magnesium oxide, nearest-neighbor N_O–N_O pair, charge +3, spin 1/2, about C2v symmetry, nucleus: Mg with 4 O at 1.89 to 2.11 Å and 2 N at 1.98 to 2.54 Å, 2.54 Å from the atom with the most spin, mean of 2 alike; HSE06 hybrid DFT (remark: the isotropic part lacks core polarization); isotropic part of the ²⁵Mg hyperfine tensor -12.7 MHz; anisotropic ²⁵Mg hyperfine coupling constant b (A∥ = a + 2b) -1.61 MHz